First-principles data

According to PBEsol, Ba₂NdRuO₆ [No. 225] has a cell volume per atom of 14.5 Å3/atom.

According to r2SCAN, HfNb₂MoAs₄ [No. 25] (at the lattice parameters of TaNb₂MoAs₄) (remark: doubtful: the average over energy may be far from the value at the Fermi level itself, and can even change the other way) has an electronic DOS in a window of about ±0.2 eV centered on the Fermi energy of 0.245 states/eV per atom.